DFT results

## LaY3O6 in Ia-3, electrons
r²SCAN with spin–orbit coupling results
Seebeck coefficient α for a doping density of 1e+18/cm³ at 600 K: -585 uV/K
Seebeck coefficient α for a doping density of 1e+19/cm³ at 600 K: -390 uV/K
Seebeck coefficient α for a doping density of 1e+20/cm³ at 600 K: -220 uV/K
Seebeck coefficient α for a doping density of 1e+21/cm³ at 600 K: -105 uV/K

## scheelite F4LiY, electron transport
r²SCAN with spin–orbit coupling results
remark: The electrons are so heavy that they may hop rather than move in bands, which the calculation assumes
Seebeck coefficient α for a doping density of 1e+18/cm³ at 600 K: -880 uV/K
Seebeck coefficient α for a doping density of 1e+19/cm³ at 600 K: -682 uV/K
Seebeck coefficient α for a doping density of 1e+20/cm³ at 600 K: -484 uV/K
Seebeck coefficient α for a doping density of 1e+21/cm³ at 600 K: -285 uV/K

## SnSr2 in Pnma, valence-band holes
HSE06 with spin–orbit coupling results
Seebeck coefficient α for a doping density of 1e+18/cm³ at 600 K: 500 uV/K
Seebeck coefficient α for a doping density of 1e+19/cm³ at 600 K: 336 uV/K
Seebeck coefficient α for a doping density of 1e+20/cm³ at 600 K: 158 uV/K
Seebeck coefficient α for a doping density of 1e+21/cm³ at 600 K: 41 uV/K

## AuAsO4 in C2/c, electrons
HSE06 with spin–orbit coupling results
Seebeck coefficient α for a doping density of 1e+18/cm³ at 600 K: -798 uV/K
Seebeck coefficient α for a doping density of 1e+19/cm³ at 600 K: -600 uV/K
Seebeck coefficient α for a doping density of 1e+20/cm³ at 600 K: -402 uV/K
Seebeck coefficient α for a doping density of 1e+21/cm³ at 600 K: -210 uV/K

## GeMgSr in Pnma, electron transport
r²SCAN with spin–orbit coupling results
remark: The undoped crystal's own electrons and holes change the coefficient by 10 μV/K or more up to 10¹⁹ per cm³ at 600 K and up to 10²⁰ at 900 K, and the second set's often at heavier doping and lower temperature too. Those values hang on the gap, and on giving electrons and holes the same relaxation time. r2SCAN usually makes a gap too narrow. HSE06 gives these bands a gap of 0.35 eV
Seebeck coefficient α for a doping density of 1e+18/cm³ at 600 K: -152 uV/K
Seebeck coefficient α for a doping density of 1e+19/cm³ at 600 K: -332 uV/K
Seebeck coefficient α for a doping density of 1e+20/cm³ at 600 K: -226 uV/K
Seebeck coefficient α for a doping density of 1e+21/cm³ at 600 K: -113 uV/K

## Ca2SnO2S2 in C2/m, electrons
HSE06 with spin–orbit coupling results
Seebeck coefficient α for a doping density of 1e+18/cm³ at 600 K: -697 uV/K
Seebeck coefficient α for a doping density of 1e+19/cm³ at 600 K: -499 uV/K
Seebeck coefficient α for a doping density of 1e+20/cm³ at 600 K: -302 uV/K
Seebeck coefficient α for a doping density of 1e+21/cm³ at 600 K: -115 uV/K

## AgO3Te in P21/m, valence-band holes
r²SCAN with spin–orbit coupling results
Seebeck coefficient α for a doping density of 1e+18/cm³ at 600 K: 790 uV/K
Seebeck coefficient α for a doping density of 1e+19/cm³ at 600 K: 591 uV/K
Seebeck coefficient α for a doping density of 1e+20/cm³ at 600 K: 393 uV/K
Seebeck coefficient α for a doping density of 1e+21/cm³ at 600 K: 196 uV/K

## Rb2AgVS4 in Fddd, electrons
r²SCAN with spin–orbit coupling results
remark: The undoped crystal's own electrons and holes change the coefficient by 10 μV/K or more up to 10¹⁸ per cm³ at 900 K, and the second set's often at heavier doping and lower temperature too. Those values hang on the gap, and on giving electrons and holes the same relaxation time. r2SCAN usually makes a gap too narrow. HSE06 gives these bands a gap of 2.36 eV; The electrons are so heavy that they may hop rather than move in bands, which the calculation assumes
Seebeck coefficient α for a doping density of 1e+18/cm³ at 600 K: -800 uV/K
Seebeck coefficient α for a doping density of 1e+19/cm³ at 600 K: -602 uV/K
Seebeck coefficient α for a doping density of 1e+20/cm³ at 600 K: -405 uV/K
Seebeck coefficient α for a doping density of 1e+21/cm³ at 600 K: -213 uV/K

## Cs2H4Pt in P42/mnm, electron transport
r²SCAN with spin–orbit coupling results
Seebeck coefficient α for a doping density of 1e+18/cm³ at 600 K: -763 uV/K
Seebeck coefficient α for a doping density of 1e+19/cm³ at 600 K: -565 uV/K
Seebeck coefficient α for a doping density of 1e+20/cm³ at 600 K: -367 uV/K
Seebeck coefficient α for a doping density of 1e+21/cm³ at 600 K: -173 uV/K

## BaS2Sr in R-3m, electron transport
r²SCAN with spin–orbit coupling results
Seebeck coefficient α for a doping density of 1e+18/cm³ at 600 K: -592 uV/K
Seebeck coefficient α for a doping density of 1e+19/cm³ at 600 K: -394 uV/K
Seebeck coefficient α for a doping density of 1e+20/cm³ at 600 K: -204 uV/K
Seebeck coefficient α for a doping density of 1e+21/cm³ at 600 K: -64 uV/K

## Ba2GaPSn in P21/m, electron transport
HSE06 with spin–orbit coupling results
Seebeck coefficient α for a doping density of 1e+18/cm³ at 600 K: 55 uV/K
Seebeck coefficient α for a doping density of 1e+19/cm³ at 600 K: -190 uV/K
Seebeck coefficient α for a doping density of 1e+20/cm³ at 600 K: -223 uV/K
Seebeck coefficient α for a doping density of 1e+21/cm³ at 600 K: -65 uV/K

## Nb3O6Zr in R-3, electron transport
r²SCAN with spin–orbit coupling results
remark: The undoped crystal's own electrons and holes change the coefficient by 10 μV/K or more up to 10¹⁸ per cm³ at 900 K, and the second set's often at heavier doping and lower temperature too. Those values hang on the gap, and on giving electrons and holes the same relaxation time. r2SCAN usually makes a gap too narrow. HSE06 gives these bands a gap of 1.93 eV
Seebeck coefficient α for a doping density of 1e+18/cm³ at 600 K: -762 uV/K
Seebeck coefficient α for a doping density of 1e+19/cm³ at 600 K: -563 uV/K
Seebeck coefficient α for a doping density of 1e+20/cm³ at 600 K: -364 uV/K
Seebeck coefficient α for a doping density of 1e+21/cm³ at 600 K: -158 uV/K

## AgCuO4Y2 in P-6m2, valence-band holes
HSE06 with spin–orbit coupling results
Seebeck coefficient α for a doping density of 1e+18/cm³ at 600 K: 764 uV/K
Seebeck coefficient α for a doping density of 1e+19/cm³ at 600 K: 566 uV/K
Seebeck coefficient α for a doping density of 1e+20/cm³ at 600 K: 368 uV/K
Seebeck coefficient α for a doping density of 1e+21/cm³ at 600 K: 175 uV/K

## SSeZn2 in P3m1, valence-band holes
r²SCAN with spin–orbit coupling results
Seebeck coefficient α for a doping density of 1e+18/cm³ at 600 K: 573 uV/K
Seebeck coefficient α for a doping density of 1e+19/cm³ at 600 K: 378 uV/K
Seebeck coefficient α for a doping density of 1e+20/cm³ at 600 K: 206 uV/K
Seebeck coefficient α for a doping density of 1e+21/cm³ at 600 K: 87 uV/K

## ClH2LuO2 in P21/m, valence-band holes
r²SCAN with spin–orbit coupling results
Seebeck coefficient α for a doping density of 1e+18/cm³ at 600 K: 704 uV/K
Seebeck coefficient α for a doping density of 1e+19/cm³ at 600 K: 506 uV/K
Seebeck coefficient α for a doping density of 1e+20/cm³ at 600 K: 312 uV/K
Seebeck coefficient α for a doping density of 1e+21/cm³ at 600 K: 145 uV/K

## BiF6La in Amm2, valence-band holes
HSE06 with spin–orbit coupling results
Seebeck coefficient α for a doping density of 1e+18/cm³ at 600 K: 774 uV/K
Seebeck coefficient α for a doping density of 1e+19/cm³ at 600 K: 575 uV/K
Seebeck coefficient α for a doping density of 1e+20/cm³ at 600 K: 377 uV/K
Seebeck coefficient α for a doping density of 1e+21/cm³ at 600 K: 180 uV/K